dissociative attachment process e + TaClBr → Br + TaCl⁻ in the gas phase by B2GP-PLYP-D3(BJ)//ωB97X-D3(BJ) (remark: not checked against measurements; includes a large, rough spin-orbit shift; a ground state's spin is unsure) -> E_th (thermochemical, 0 K) 3.36 eV
Ge(100)-2×1 with the dangling bond of every dimer atom saturated by one Cl, etch step (*Ge)2(*GeCl)GeCl + HF(g) → (*Ge)2(*GeCl)GeF + HCl(g) (HF replacing Cl), 1.28 nm² cell by r2SCAN+rVV10 (remark: not checked against measurements) -> adsorption energy ΔE_ads of the unreacted species (more negative = more strongly bound) -0.36 eV, E_rxn (non-interacting products minus non-interacting reactants) 0.36 eV, relative energy of the adsorbed product state (separated reactants = 0) 0.17 eV, desorption energy of the gas-phase product 0.19 eV
hydroxylated α-Al₂O₃(0001) (15.3 bridging OH/nm²), adsorbed product of the step O-H* + MoOCl4 → O-MoOCl3* + HCl, coverage 0.73 per nm² by r2SCAN on r2SCAN+rVV10 geometries (remark: the product may have lower forms) -> adsorbate-induced vacuum level shift relative to the adsorbate-free surface 1.75 eV
a free-standing (011) film of 8 cation layers cut from polar orthorhombic (Pca21) ZrO2, polar axis c, with 3 H2O taken up on each face per 38 Å² cell by r2SCAN+rVV10 (remark: not checked against measurements) -> deviation of the cation interplanar spacing d_7,8 from its bulk value (planes indexed from the surface with positive polarization charge) 1.5 %
C₂H₄ adsorbed on the clean m-HfO₂(1̄11) surface, coverage 0.76 per nm², intact by ωB97M-V//r2SCAN+rVV10 -> E_ad (negative values indicate attraction to the surface) -0.69 eV
amorphous Ga₂O₃ (a-Ga₂O₃), O atom (bonded to 3 Ga; 3.30 Å from the defect) at an O vacancy (charge 0; the missing O was bonded to 3 Ga; nearest metals Ga at 1.3 Å, Ga at 1.7 Å, Ga at 3.0 Å, Ga at 3.2 Å and Ga at 3.3 Å) by LAK on r2SCAN geometries (remark: such values missed their lab check; a learned potential made the glass; includes a lasting rearrangement of the glass) -> ¹⁷O quadrupolar coupling constant C_Q 4.66 MHz
amorphous In-Ga-Zn oxide (In:Ga:Zn = 2:2:1), O atom (bonded to 2 In and 1 Ga at 1.88 to 2.18 Å), defect-free, quenched sample 1 by r2SCAN (remark: such values missed their lab check; a learned potential made the glass) -> ¹⁷O quadrupolar coupling constant C_Q 4.98 MHz, η_Q 0.60
hydrogenated amorphous silicon carbonitride (SiCN:H) with 21% H (modelled as Si46N32C26H28), one Kr atom, at one cell's bottleneck, in a ring of 11 Si, 5 C and 6 N atoms, centred 1.73 Å from the nearest atom of the undisturbed glass, closest contact Kr to H 2.34 Å by r2SCAN+rVV10 (remark: not checked against measurements; the glass is a bond-switching model; counted from a lower form of the glass) -> diffusion activation energy E_D (maximum along the most favourable pathway through the glass, measured from the most stable site) 1.40 eV
zinc- and zirconium-codoped wurtzite AlN, with 16.7% and 16.7% of cation sites occupied, respectively, (0001) film at +2% biaxial strain, one quasi-random Al32Zn8Zr8N48 cell by r2SCAN+rVV10 (remark: not checked against measurements) -> v_L along c at constant D 8.16 km/s
ordered Hf₀.₅Zr₀.₅O₂ [No. 7], Cu substitutional on Hf, net spin 1 μB at charge -2 and 0 μB at charge -3 by HISS -> total mass-weighted distortion ΔQ (-2/-3) 2.57 amu^½ Å, largest shift in atomic position between the relaxed -2 and -3 charge states 0.20 Å
homogeneous gas reaction in which Al(CH₃)₂Cl and BH₃ swap ligands to yield AlH(CH₃)Cl and BH₂CH₃ by CCSD(T)//ωB97X-D3(BJ) (remark: not checked against measurements) -> heat of reaction ΔH at 298 K -4.9 kJ mol⁻¹
O vacancy with added F near the Si₄O₅N₂/Si(001) interface, 0.3 Å into the amorphous Si4O5N2 from interface 1 by r2SCAN (remark: one site in one model; its depth differs with its charge; the same calculation in HSE06 missed its lab check) -> thermodynamic transition level ε(+1/0) relative to the Si valence band maximum 0.11 eV
perovskite BaTiO3 with 4 Zr for Ti in 8 formula units, one quasi-random cell, stress-free, space group Cc, pseudocubic axes a ≤ b ≤ c by PBEsol (remark: not checked against measurements; includes local shifts around the defects) -> average a-axis polar displacement of titanium atoms 0.079 Å, average Ti polar off-centering along b 0.097 Å, polar displacement parallel to c averaged over titanium sites 0.097 Å
clean Ru(0001), S atom (bonded to 3 O and C) of intact adsorbed MeSO3H, coverage 0.99 per nm² by RPBE ΔSCF on r2SCAN+rVV10 geometries (remark: its lab check passed, but had no case like this; at best metastable, as a reacted form is lower) -> E_B(S 2p3/2) (E_F = 0, calibrated to one experimental line) 168.93 eV
an isolated pair of neutral Na and Sb atoms, lowest electronic state found by scalar-relativistic r2SCAN -> HOMO energy at 1.1 Å -4.94 eV, HOMO energy at 1.2 Å -4.77 eV, HOMO energy at 1.3 Å -4.64 eV, HOMO energy at 1.4 Å -4.54 eV, HOMO energy at 1.5 Å -4.45 eV, HOMO energy at 1.6 Å -4.38 eV
S solute in the Σ19 (331)/[11̄0] symmetrical tilt grain boundary of fcc Cu, substituting on the most open Cu site, one solute atom per 1.11 nm² by r2SCAN (remark: this method missed its lab check) -> segregation energy ΔE_seg from a bulk Cu substitutional site (negative if bound) -0.60 eV
tantalum (Ta) [No. 229], in shear on (001) along [100], other stresses relaxed by r2SCAN -> deformation energy (1.4% strain in shear) 0.8 meV/atom, deformation energy (3.5% strain in shear) 5.1 meV/atom, deformation energy (7% strain in shear) 20.3 meV/atom, deformation energy (10.5% strain in shear) 42.4 meV/atom, deformation energy (14% strain in shear) 71.3 meV/atom, deformation energy (17.5% strain in shear) 111.3 meV/atom
amorphous indium-zinc oxide (1:5 In:Zn), In atom (neighbours O at 2.13, 2.15, 2.17, 2.23, 2.32 and 2.36 Å; nearest metal Zn at 3.15 Å; 5.19 Å from the defect) at an O vacancy holding one H (charge 0; as H on metal; the missing O was bonded to 1 In and 2 Zn; nearest metals In at 1.7 Å, Zn at 2.2 Å, Zn at 2.5 Å, Zn at 2.6 Å and Zn at 3.1 Å) by LAK on r2SCAN geometries (remark: not checked against measurements; a learned potential made the glass; the isotropic part lacks core polarization; this form is never the stable one in HSE06) -> A_iso(¹¹⁵In) -17.0 MHz, ¹¹⁵In hyperfine coupling tensor principal component (smallest in magnitude) -15.5 MHz, intermediate-magnitude principal value of the ¹¹⁵In hyperfine tensor -17.7 MHz, principal value of A(¹¹⁵In) with the largest magnitude -17.8 MHz
extra zinc atom in sp² amorphous BN, mean over cells' lowest sites by PBEsol on r2SCAN geometries (remark: not checked against measurements; the glass is a bond-switching model) -> transition level ε(2+/0) measured from the VBM 0.14 eV
beta-silicon nitride [No. 176], Ti substitutional on Si, net spin 0 μB at charge 0 and 1 μB at charge -1 by HISS (remark: such values missed their lab check) -> PL band width W(0 K) for electron capture by the 0 state 0.65 eV, luminescence band width at 0 K for capture of a hole by the defect with charge -1 0.64 eV
reaction MoH2Cp2* → MoHCp2* + H* on Mo(111) by harmonic transition-state theory on r2SCAN+rVV10//rev-vdW-DF2 (remark: the same calculation in rev-vdW-DF2 missed its lab check on barriers; it probably has a faster way to split) -> log₁₀ of the forward rate constant k_f (s⁻¹) at 200 °C 12.5, log₁₀ of the forward rate constant k_f (s⁻¹) at 300 °C 12.6, log₁₀ of the forward rate constant k_f (s⁻¹) at 400 °C 12.7, common logarithm of the rate constant of the back reaction in s⁻¹ per site, at 300 °C and unit coverages -2.4, common logarithm of the reaction probability per molecule striking the surface from the gas at 300 °C 0.0
co-substituted layered hexagonal AlN (no buckling allowed) with Ti at a cation fraction of 4.17% and C at an anion fraction of 4.17%, stress-free, one quasi-random Al46Ti2C2N46 cell by r2SCAN+rVV10 (remark: the same calculation in HSE06 missed its lab check) -> calculated bandgap energy (counting any defect levels) 2.52 eV
In-Ga-Zn oxide (amorphous, 1:1:2 metal atomic ratio), H atom (of a hydroxyl; nearest O at 0.971 and 2.19 Å; its O has In at 2.17 Å (which has 5 O), Zn at 2.26 Å (6 O), In at 2.27 Å (5 O)) at interstitial H (charge +1; as a hydroxyl; nearest metals In at 2.5 Å, In at 2.6 Å, Zn at 2.7 Å, In at 2.8 Å and Zn at 2.8 Å) by HSE06 on r2SCAN geometries (remark: such values missed their lab check, which had only other elements; a learned potential made the glass) -> ²H quadrupole coupling constant C_Q 0.286 MHz, η_Q 0.04
aqueous-phase reaction between HF and Si(OH)₂(NH₂)(OSiH₃) forming SiF(OH)₂(NH₂) and SiH₃(OH), undissociated molecules at 1 mol/L in pure water, no explicit solvent by ωB97M-V/SMD//B3LYP-D4 (remark: checked against only a few measurements; the continuum hydrates HF too weakly) -> Δ_rG(25 °C) -33.1 kJ mol⁻¹, ΔE_elec of reaction -26.9 kJ mol⁻¹
the aqueous oxidation of the Ge-H bond of GeF3-H by H2O2, 3 further explicit waters, etchant at 1 mol/L, multistep oxidation by r2SCAN-D4/SMD//B3LYP-D4 (remark: this method missed its lab check) -> Gibbs free energy of the reactant complex relative to the separated reactants at 25 °C 32.3 kJ mol⁻¹, Gibbs energy of the first transition state relative to the separated reactants (2 Ge-O bonds form, 25 °C) 45.4 kJ/mol, relative free energy ΔG of the adduct IM1 at 25 °C (separated reactants taken as zero) 0.8 kJ mol⁻¹, Gibbs energy ΔG of the 2nd intermediate (addition complex) relative to the infinitely separated reactants at 25 °C 16.8 kJ mol⁻¹, Gibbs energy of the third transition state relative to the separated reactants (H-O forms, Ge-H breaks and O-O breaks, 25 °C) 57.0 kJ/mol, Gibbs energy ΔG of the post-reactive complex relative to the reactants at infinite separation (25 °C) -389.8 kJ mol⁻¹
an extra Mo atom in organosilicate glass (SiCOH) with two methyl groups to three Si, charge +1, Fermi level at mid-gap, mean over cells' lowest sites by HSE06 on r2SCAN geometries (remark: not checked against measurements; the glass is a bond-switching model) -> dissolution energy with respect to a free Mo atom -1.28 eV
amorphous SiO2 with 4.1 OH per nm², reaction O-H* + Ir(acac)3 → O-Ir(acac)2* + Hacac (Ir(acac)3 = tris(acetylacetonato)iridium) at a full inhibitor layer of (dimethylamino)trimethylsilane (bound by SiMe3(NMe2) + H* → SiC3H9* + C2H7N; 2.8 per nm²), less one molecule per cell,, 1.45 nm² cell, gas at 10 Pa by transition-state theory on ωB97M-V//r2SCAN+rVV10 (remark: not checked against measurements; from a constrained structure, not a true saddle; one patch of a glass that a learned potential made; the slab has a lower form; the top may be a constrained point on the way into the layer; with estimated vibrations) -> Arrhenius activation energy of the reaction from the adsorbed state at 250 °C 1.77 eV, log10[k(250 °C)/s⁻¹] for the adsorbed precursor state reacting -6.5, log10 k_r (reverse reaction, k_r in s⁻¹) at 250 °C 5.0, base-10 logarithm of the reactive sticking coefficient, 250 °C -17.6
α-MoO₃(010)-supported W_4 cluster (bare support), unreacted with the surface by HSE06+D3(BJ)//r2SCAN+rVV10 (remark: the same calculation in r2SCAN+rVV10 missed its lab check; an atom lies within the surface; a larger cell may hold a lower, longer shape; rests on an intact structure that is metastable against reacting with the surface; the program warned about an electronic state; the flat form isn't level) -> energy of the heaped or upright form less the flat-lying form -0.91 eV
formation of the HfH₃⁺/Cl⁻ ion pair in electron collisions with free HfH₃Cl molecules by ωB97M-V//ωB97X-D3(BJ) (remark: not checked against measurements) -> E_th (thermochemical, 0 K) 9.34 eV
the aqueous cleavage of the Hf-O bond of Hf(OH)3-OTi(OH)3 (a cluster model of doped or mixed HfO2) by HF2⁻, 3 further explicit waters, etchant at 1 mol/L, a path on which the metal first binds the new group by LC-ωPBE-D3(BJ)/SMD//B3LYP-D4 (remark: this method missed its lab check; the vibrations don't confirm a saddle; includes the metal's uptake of water; the metal may hold too few waters; forms with a further bridge, which can be much lower, were left out) -> Gibbs free energy change at 25 °C from the separated reactants to transition state 1 (Hf-F bond-forming step) -6.6 kJ mol⁻¹
unsupported w-AlN(101̄0) film (P6_3mc, 6 cation layers), at +2% biaxial strain, bare by r2SCAN+rVV10 (remark: not checked against measurements; the k-mesh can miss a band edge) -> mean electron affinity χ of the two faces, referenced to the bulk conduction band minimum 1.69 eV
[CrCl₂(H₂O)₃] in water, square pyramidal, quintet by ωB97M-V/SMD//B3LYP-D4 with 12 explicit outer waters -> total charge on the outer waters from IAO population analysis 0.19 e